Simulation summary

[HSE06 on r2SCAN+rVV10 geometries] Nb/N co-substituted polar orthorhombic Hf₀.₅Zr₀.₅O₂, Nb at 6.25% of the cation sublattice and N at 3.12% of the anion sublattice, fully relaxed, one Hf₁₅Zr₁₅Nb₂O₆₂N₂ SQS, lowest unconstrained polarization switching pathway found for 32 f.u. (remark: not checked against measurements): activation barrier for ferroelectric switching = 47.3 meV per formula unit
[LC-ωPBE + transition-state theory with a kT/h prefactor] threefold-coordinated Si atom with one dangling bond and three O neighbours, near the interface between SiO₂ and Si₀.₇₅Ge₀.₂₅(110) strained to the Si lattice, 4.3 Å into the amorphous SiO2 from interface 2, total charge 0, reaction: Si• + H2O → Si-OH + H (remark: one path at one site in one model; an end point may not be fully relaxed; not checked against measurements): log10 of the forward rate constant (s⁻¹) from the ZPE-corrected barrier at 125 °C = 7.5, log10 of the forward rate constant (s⁻¹) from the ZPE-corrected barrier at 400 °C = 10.0, log10 k_r (s⁻¹, ZPE-corrected, T = 125 °C) = -4.4, log10 k_r (s⁻¹, ZPE-corrected, T = 400 °C) = 2.9
[LDA] titanium-doped wurtzite ZnO (4.17% of the cation sites) with 4.17% compensating cation vacancies, σ = 0, monodomain, single SQS configuration, Zn₄₄Ti₂O₄₈ (remark: not checked against measurements): C11 = 188 GPa, C12 = 114 GPa, C13 = 102 GPa, C33 = 195 GPa, C44 = 35 GPa
[r2SCAN with semicore states] amorphous InGaZnO₄ with a low mass density of 5.24 g cm⁻³, O atom (bonded to 3 Ga at 1.86 to 1.88 Å), pristine, quenched model 7 (remark: such values missed their lab check; a learned potential made the glass): ¹⁷O C_Q = 6.35 MHz
[r²SCAN] α-Si₃N₄, Se_N, 6c site, 3-fold coordinated by silicon, average site–Si distance 1.73 Å: nearest-neighbour distance d_NN of Se (neighbour: Si), charge +1 = 2.16 Å, off-center displacement of Se (charge state +1) = 0.61 Å, nearest-neighbour distance d_NN of Se (neighbour: Si), charge -1 = 2.18 Å, off-center displacement of Se (charge state -1) = 0.49 Å, nearest-neighbour distance d_NN of Se (neighbour: Si), charge -2 = 2.27 Å, off-center displacement of Se (charge state -2) = 1.96 Å
[r2SCAN+rVV10] bare monoclinic HfO2(001), etch step *HfF2 + HF(g) → *HfF2-F + H (on 1 O) (HF splitting its H-F bond; once the site has reacted with 2 HF), 1.06 nm² cell (remark: not checked against measurements; the surface is metastable, as it has a lower form): adsorption energy of the reactant in the initial state, negative when bound = -0.64 eV
[LDA] (Zn, Si)-codoped w-AlN with Zn on 16.7% and Si on 16.7% of cation sites, (0001) film, -1% biaxial strain, one Al₃₂Zn₈Si₈N₄₈ SQS (remark: the same calculation in r2SCAN+rVV10 missed its lab check): in-plane optical dielectric constant (perpendicular to c) = 4.74, ε_∞ parallel to c = 4.99
[r2SCAN+rVV10] parallel bilayer of BN with its upper layer shifted 1/6 of the cell's long diagonal from Ab Ab stacking, under a vertical pressure of 8 GPa, sites lettered from the bottom, anions in capitals, Ab Bc is at 1/3 (remark: not checked against measurements): energy (enthalpy) relative to Ab Bc stacking = 49.38 meV per unit cell, vertical distance between the nearest atomic planes of adjacent layers = 3.035 Å, electrostatic potential step Δφ across the slab (vacuum above minus below) = 78.7 mV